DFT results

Crystal, Symmetry, Case, Theory, Result
ordered Mg0.5Hg0.5Te0.25Se0.75, C2, -, r2SCAN+rVV10, computed energy band gap 1.14 eV
ZnAlAsS(11-20) slab, R3m, slab: large, the study of adsorption in HSE06 (starting from r2SCAN's structures), ΔE_ads(CO) at the HSE06 level -0.47 eV
KNa2Cu2AgP2, C2/m, -, r2SCANh, computed direct band gap 1.26 eV; crystal density 3.83 g cm⁻³; formation energy with respect to competing phases -2 meV atom⁻¹
CuSe2O7, C2/c, -, r2SCAN+U+rVV10, maximum on-site magnetic moment 0.76 μ_B; μ_0M_s 0.00 T; energy advantage of parallel spin alignment over the best alternative arrangement -2 meV per magnetic atom
Cs3Mn2Se4, Cmcm, -, hybrid DFT (HSE06), computed energy band gap 1.39 eV
Ca4GdO4N, I4/m, -, DFT (r2SCAN), shear modulus G 85 GPa; E 207 GPa
Li7BiSe2, Ibam, neutral Se vacancy, r2SCANh, ΔM_tot per vacancy 0.00 μ_B
TlVO3, Pbcm, -, r2SCAN+U+rVV10, total magnetic moment per atom 0.00 μ_B/atom
KSbTe, P2_1/m, -, r2SCAN+rVV10, formation enthalpy -0.66 eV atom⁻¹
PdPtGa2Al, P3m1, -, DFT (r2SCAN), formation enthalpy -0.72 eV atom⁻¹
Tl4SiCS6(-311) slab, P-1, -, r2SCAN+rVV10, E_surf 0.25 J/m²
HfSnN2, R3m, -, DFT (r2SCAN), crystal density 8.38 g cm⁻³; formation energy with respect to competing phases 315 meV atom⁻¹; atomisation energy per atom 5.58 eV atom⁻¹